Calculated properties

| Crystal | Symmetry | System | Functional | Remark | Surface energy per unit area [J m⁻²] |
|---|---|---|---|---|---|
| RhNiCu2(11-20) surface | R-3m, no. 166 | 3.9 Å thick film | HSE06 hybrid DFT | doubtful: it includes the strain energy of another functional's geometry | 1.76 |
| MnPt3(0001) surface | P63/mmc, no. 194 | 9.0 Å thick film | HSEsol | doubtful: it includes the strain energy of another functional's geometry | 1.80 |
| Sn3P4(11-20) surface | R-3m, no. 166 | 6.1 Å thick film | AM05 | doubtful: it includes the strain energy of another functional's geometry | 0.49 |
| MnCo4Ni8(100) surface | C2/m, no. 12 | 7.8 Å thick film | PET-OMat-S (machine-learned potential) | - | 2.59 |
| Mg5Zn4(100) surface | I4/mmm, no. 139 | 4.4 Å thick film | PET-MAD-S 1.6 (machine-learned potential) | - | 0.86 |
| CsNaHgTe2 | I-4m2 | (100) surface, 4.8 Å film | DFT (PBEsol) | - | 0.20 |
| LaY5As6 | C2/m | (010) surface, 6.2 Å film | r2SCAN meta-GGA | - | 1.56 |
| ordered InP0.5As0.5(100) surface | Pca21, no. 29 | 10.9 Å thick film | GAM | doubtful: it includes the strain energy of another functional's geometry | 0.35 |
| WPt3(001) surface | Pmmn, no. 59 | 9.7 Å thick film | r2SCAN meta-GGA | - | 1.98 |
| HfAu5(100) surface | C2/m, no. 12 | 13.2 Å thick film | r2SCAN+SOC | doubtful: it includes the strain energy of another functional's geometry | 1.17 |
| ordered Cs0.5Li0.5Cl(100) surface | P4/nmm, no. 129 | 12.1 Å thick film | r2SCAN meta-GGA | - | 0.22 |
| Hf2TaMoSi2(100) surface | Pmn21, no. 31 | 5.3 Å thick film | HSE06 hybrid DFT | doubtful: it includes the strain energy of another functional's geometry | 2.97 |
| NbIrIn(10-10) surface | P-62m, no. 189 | 20.0 Å thick film | HSE06 hybrid DFT | doubtful: it includes the strain energy of another functional's geometry | 2.20 |
| HfTa2MoC3(11-20) surface | R3m, no. 160 | 6.2 Å thick film | r2SCAN meta-GGA | - | 3.42 |
| Ir2Si | Fm-3m | (110) surface, 11.9 Å film | PET-OMAD-S (machine-learned potential) | - | 2.30 |
| CdZn2S2Te(11-20) surface | P3m1, no. 156 | 10.2 Å thick film | DFT (PBEsol) | - | 0.31 |
| Sc2Ni6Si(0001) surface | P-3m1, no. 164 | 10.6 Å thick film | SG4 | doubtful: it includes the strain energy of another functional's geometry | 1.85 |
| Co2Cu5(11-20) surface | R-3m, no. 166 | 6.2 Å thick film | DFT (PBEsol) | - | 2.21 |
| CdZnO2 | Pna21 | (100) surface, 5.9 Å film | optPBE-vdW | doubtful: it includes the strain energy of another functional's geometry | 0.94 |
| Ti2TaAl9(100) surface | C2/m, no. 12 | 6.8 Å thick film | optB88-vdW | doubtful: it includes the strain energy of another functional's geometry | 1.61 |
| Ti5Ni3(110) surface | P4/mmm, no. 123 | 10.5 Å thick film | SOGGA | doubtful: it includes the strain energy of another functional's geometry | 2.16 |
| Pd6Au5In(001) surface | Immm, no. 71 | 6.2 Å thick film | r2SCAN+SOC | doubtful: it includes the strain energy of another functional's geometry | 1.38 |
| Ag8Al(100) surface | I4/mmm, no. 139 | 8.5 Å thick film | DFT (PBEsol) | - | 1.20 |
| Ag2Cu5(11-20) surface | R-3m, no. 166 | 4.0 Å thick film | EAM (force field) | - | 1.24 |